Calculated properties

Compound  Symmetry  Theory  First-step aluminum uptake by weight of starting material [%]
cubic La₃BiO₆  Ia3̄  DFT-r2SCAN  3.7